DFT results

| Compound | Case | Functional | Remark | Energy of the crystal that it was cut from relative to the bulk α (corundum, R-3c) phase [meV per cation] |
|---|---|---|---|---|
| freestanding (001)-oriented film of θ-phase Al2O3 (C2/m, 2 cation layers thick) | indices based on a 11.8 × 2.9 × 5.6 Å unit cell, bare surfaces | LDA on r2SCAN+rVV10 geometries | not checked against measurements | 127.8 |